DFT results

Crystal & Symmetry & System & Functional & Remark & Result & measured \\
\hline
MnSb$_2$F$_{12}$ & - & nanosheet, +1.5% uniaxial strain in its plane, at right angles to a shortest lattice vector & r2SCAN+rVV10 & - & maximum spin magnetic moment on a single atom 4.258 μ_B & - \\
rutile SnO2 & P42/mnm & at 8 GPa & GGA-PBEsol & - & (V − V$_0$)/V$_0$ -3.799 % & - \\
fluorite CdF2 & Fm-3m & on the lattice of CaF2 & r²SCAN & - & avg. NN distance r$_{NN}$ 2.355 Å; average distance from the Cd site to its 8 nearest neighbors 2.355 Å & - \\
NaAg4I5 & C2/m & - & revTPSS & doubtful: it includes the strain energy of another functional's geometry & E$_{form}$ -0.39 eV/atom & - \\
RhLaGe$_3$ & I4mm & +3% biaxial strain in the (110) plane & r²SCAN & - & density of states within about 0.2 eV of the Fermi energy 0.295 states/eV per atom; E$_{strained}$ − E$_{unstrained}$ 19.12 meV/atom; average in-plane normal stress (+ tensile, − compressive) 5.083 GPa & - \\
Ti$_3$ZrSi$_4$ & P2$_1$/m & +0.75% uniaxial strain along [010] & r²SCAN & doubtful: the average over energy may be far from the value at the Fermi level itself, and can even change the other way & density of states within about 0.4 eV of the Fermi energy 0.360 states/eV per atom & - \\
HfZrS4 & P-3m1 & -2.4% uniaxial strain along [1-100], other dimensions held & PBE+D3(BJ) & - & lowest zone-centre optic mode frequency (negative when imaginary) 29.97 1/cm; mean high-frequency relative permittivity 10.19; mean long-wavelength refractive index 3.192 & - \\
HfZr2MoC2N2 & Cm & +2.25% biaxial strain in the (001) plane & r²SCAN & - & volume 12.7 Å³/atom & - \\
Bi$_2$LiKO$_6$ & R32 & - & GGA-PBEsol & - & volume 13.6 Å³/atom & - \\
In$_2$B$_2$PSb$_3$ & P3m1 & - & PET-OMAD-S (machine-learned potential) & - & volume 23.1 Å³/atom & - \\
AlGa$_6$P$_3$As$_4$ & R3m & - & GGA-PBEsol & - & calculated min. direct gap 0.930 eV & - \\
zinc selenide (ZnSe) & P4/nmm & +3% biaxial strain in the (001) plane, other dimensions held & HSE06+D3(BJ) & - & calculated E$_{gap}$ 2.31 eV & unstrained ZnSe (phase not stated): band gap 2.7 eV (300 K, direct; zincblende and wurtzite not distinguished) \\